| crystal | space group | case | functional | DMFT spectral gap in the paramagnetic state [eV] | DMFT quasiparticle mass enhancement m*/mb | DMFT Sommerfeld coefficient Cel/T per formula unit [mJ/(mol K²)] | maximum single-axis long-lived local moment of the paramagnetic phase from DMFT [μ_B] | largest instantaneous local magnetic moment along one axis from DMFT [μ_B] |
|---|---|---|---|---|---|---|---|---|
| FeNiP | P-62m | double counting: fixed, kelvin: 600 | PBEsol+DMFT at 600 K with a fixed double counting, paramagnetic | 0.0 | 3.0 | 36.7 | 1.3 | 2.07 |